Within HSE06, a neutral Nb-on-Zr antisite in ZrNbMoIr in F-43m (32-atom cell) is found to have an electronic density of states near the Fermi level (within about 0.4 eV) of 0.372 states/eV per atom.